PrMnO3 [Pnma] / r2SCAN+U fit to orders / spin-wave bandwidth from exchange constants fitted to magnetic orderings 164 meV / θ_CW (fit to energies of magnetic configurations) 622 K / spin stiffness D (fit to magnetic orderings) 190 meV Å²; vs experiment: Curie-Weiss temperature 5 K (antiferromagnetic sample with about 4% Mn4+)
4H-strontium manganese trioxide [No. 194] / r2SCAN+U+rVV10 fit to orders / spin-wave bandwidth from exchange constants fitted to magnetic orderings 46 meV / θ_CW (fit to energies of magnetic configurations) -320 K / spin-wave speed c from a spin model fitted to the energies of magnetic orderings 13.8 km/s